DFT results

GeIr₂O₇ (C222₁) was studied in r²SCAN+rVV10 (remark: the magnetic order is undecided), where its net magnetic moment equals 0.06 μB/atom.

Within r²SCAN, Ti₂V₄CoGa₃ (R3̄m) is found to have a bulk modulus of 132 GPa.

Within r²SCAN, YVCo₃ (P3m1) is found to have a density of 7.43 g/cm³, an energy above competing phases of 124 meV/atom, a cohesive energy of 4.62 eV/atom and a states at Fermi level of 0.82 per eV per atom.

Na₄Li₅Cu₅SiTe₉ (C222₁) was studied in HSEsol, where its density equals 4.91 g/cm³ and its energy above competing phases equals 51 meV/atom.